| formula | space group | case | method | length of the most stretched Mo–Mo bond at 0% tensile strain [Å] | length of the most stretched Mo–Mo bond at 1% tensile strain [Å] | length of the most stretched Mo–Mo bond at 2.5% tensile strain [Å] | length of the most stretched Mo–Mo bond at 5% tensile strain [Å] | length of the most stretched Mo–Mo bond at 7.5% tensile strain [Å] | length of the most stretched Mo–Mo bond at 10% tensile strain [Å] |
|---|---|---|---|---|---|---|---|---|---|
| Mo | Im$\bar{3}$m | under a constant hydrostatic pressure of 4 GPa, in tension along [100], other stresses relaxed, stress and strain counted from the hydrostatic state | r²SCAN | 3.136 | 3.168 | 3.215 | 3.293 | 3.371 | 3.450 |